DFT results

Q: What does r2SCAN+rVV10 give for Mo (110) on TiO2 (101) (anatase type) (remark: this method failed a lab check: a work of adhesion's change between two substrates)?
A: The ideal work of separation (W_sep) is 1.83 J m-2, the work of adhesion (capped at twice the metal surface energy) is 1.83 J m-2 and the wetting angle is 117 °.

Task: estimate the r2SCAN+rVV10 result for P63/mmc Ti2AlC(0001) on P42/mnm MoO2(100), fit 2.
Answer: separation work 4.77 J m-2, smallest cross-interface atomic separation 1.96 Å and contact potential -1.47 eV